Computed values

1. Ag (Fm3̄m), freestanding 1.19 nm (111) film, 5-atomic-layer slab, ordered N adsorption on the top side at a coverage of 6.9 × 10¹⁴ atoms/cm²: r2SCAN (remark: magnetic here, unlike the bulk, perhaps spuriously; functionals differ widely on its moments; the adsorbed layer is unstable against desorbing as molecules) DOS at EF per conductor atom 0.321 states/(eV atom)
2. Ca-Ti co-doped wurtzite GaN with 8.33% Ca and 8.33% Ti on the cation sites, (0001) film, in-plane biaxial strain 0%, a single quasi-random Ga₄₀Ca₄Ti₄N₄₈ configuration: r2SCAN (remark: not checked against measurements) a lattice parameter 3.246 angstrom, lattice parameter c 5.216 angstrom
3. clean Si(100)-p(2×2) with buckled dimers, one impact of a neutral 25 eV Ne atom, incidence ⊥ surface, top-layer Si 1.79 Å off the incident axis, another Si 0.84 Å off it at depth 1.4 Å, slab T = 0 K, depth from the top host atom (+ below, − above): r²SCAN molecular dynamics (remark: one trajectory, not a mean) projectile depth d(t = 25.1 fs) 0.68 angstrom, projectile depth d(t = 28.5 fs) 0.99 angstrom, projectile depth d(t = 50.1 fs) 1.52 angstrom, projectile depth d(t = 87 fs) 1.18 angstrom, projectile depth d(t = 128.5 fs) 0.15 angstrom, projectile depth d(t = 167.9 fs) -1.58 angstrom
4. unmodified platinum (111), ordered monolayer of the phosphonic acid C11H25O4P (R-PO(OH)2 → RPO3H* + ½ H2, R = 11-hydroxyundecyl): BEEF-vdW on rev-vdW-DF2 geometries (remark: this kind of calculation missed its lab check; at one density or more, includes a rearrangement of the surface) coverage Γ of lowest E per molecule (tested at 3.75, 4.28 and 5) 4.28 molecules/nm²
5. transition state of the gas-phase protolysis MoCp2Cl2 + HCl → MoCpCl3 + CpH, on the singlet potential energy surface: ωB97X-D3(BJ) (remark: spin-contaminated) d(Mo–C) of the breaking bond 2.34 angstrom, Mo–C Mayer BO (bond being broken) 0.91, d(H–Cl) of the breaking bond 1.51 angstrom, H–Cl Mayer BO (bond being broken) 0.52, incipient Mo–Cl bond distance 2.46 angstrom, Mayer bond index for the forming Mo-Cl bond 0.72
6. the reaction Hf(N(CH3)2)3Cp(g) + 1/2 Si2H6(g) → HfSi(s) + 4 C2H4(g) + 3 HCN(g) + 7/2 H2(g): r²SCAN+rVV10//rev-vdW-DF2 (remark: this method missed its lab check, putting depositions too far uphill) ΔE_elec of reaction 8.84 eV, reaction free energy at 200 °C with each gas at 1 bar 1.69 eV, reaction free energy at 300 °C with each gas at 1 bar 0.41 eV, reaction free energy at 400 °C with each gas at 1 bar -0.88 eV
7. W2N (I41/amd), free-standing 0.38 nm thick (101) film, 6 atomic layers, both faces W-terminated and cut 0.94 Å above the next N/W layer, 300 K, current along [010]: PBEsol + non-self-consistent spin-orbit coupling on rescaled r²SCAN geometries (remark: not checked against measurements) Sharvin conductance per unit width 3.33 G₀/nm, Sharvin conductance per unit cross section GSh/A 0.688 ×10¹⁵ S/m², ratio of ballistic conductance per cross-sectional area to that of the bulk 0.773, conductivity relative to bulk at the same constant relaxation time 0.342
8. amorphous In-Ga-Zn oxide (In:Ga:Zn = 1:2:1), Zn atom (bonded to 4 O; 3.78 Å from the defect) at interstitial H (charge -1; as H on metal; nearest metals Ga at 1.6 Å, Ga at 1.8 Å, Ga at 2.8 Å, In at 3.0 Å and Ga at 3.2 Å): HSE06 on r²SCAN geometries (remark: such values missed their lab check; a learned potential made the glass; usually not the lowest form at this charge) ⁶⁷Zn C_Q 25.1 MHz
9. gaseous Hf(iPr)(NMe2)3, name: tris(dimethylamido)(isopropyl)hafnium: ωB97M-V//ωB97X-D3(BJ) C 2p character of the orbital vacated on vertical ionization 54 %, H 1s character of the orbital vacated on vertical ionization 16 %, N 2p character of the orbital vacated on vertical ionization 14 %, Hf 5d character of the orbital vacated on vertical ionization 7 %, hole-orbital RMS radius (vertical ionisation) 2.0 angstrom
10. the reaction Al(CH3)2Cl* → Al(CH3)2* + Cl* on Al-terminated Al3Ta(110) precovered with 5.7 I per nm², 1.4 nm² cell: harmonic transition-state theory on optB88-vdW//rev-vdW-DF2 (remark: the same calculation in rev-vdW-DF2 missed its lab check on clean surfaces' barriers; the layer rearranges into a higher form than its reference, and a lower one may exist; any barrier to entering the layer is left out; may be too fast, as any rise to the separated fragments isn't counted) log₁₀ of the reaction probability per gas-surface collision at 300 °C, without blocking by the layer -1.4
11. dissociation of adsorbed (CH₃)₃CNH₂ into adsorbed CH₃C(CH₂)(CH₃)NH₂ and H on Mo(110) with 2.3 preadsorbed Cp ligands per nm², surface cell area 1.75 nm²: harmonic transition-state theory on rev-vdW-DF2 (remark: this method missed its lab check on clean surfaces' barriers; may be too fast, as any rise to the separated fragments isn't counted) 200 °C forward rate constant, log10(k/s⁻¹) 6.2, 300 °C forward rate constant, log10(k/s⁻¹) 7.3, 400 °C forward rate constant, log10(k/s⁻¹) 8.1
12. SiF₃–NHCH₃ + H2O (aqueous Si–N cleavage assisted by H₃PO₄, SiCN cluster model), 1 M etchant, 3 more waters treated explicitly, associative channel: LC-ωPBE-D3(BJ)/SMD//B3LYP-D4 (remark: this method missed its lab check) free energy of the pre-reaction complex with respect to the isolated reactants at 25 °C 30.0 kJ mol⁻¹, Gibbs free energy of the first intermediate (adduct) relative to the separated reactants at 25 °C 2.8 kJ mol⁻¹, TS2 free energy vs. free reactants (2 H transfers, 25 °C) 15.5 kJ mol⁻¹, ΔG(IM2) relative to isolated reactants (adduct, T = 25 °C) -52.2 kJ mol⁻¹, G(TS3, Si-O forming) − G(separated reactants) at 25 °C -29.9 kJ mol⁻¹, Gibbs free energy of the third intermediate (adduct) relative to the separated reactants at 25 °C -68.6 kJ mol⁻¹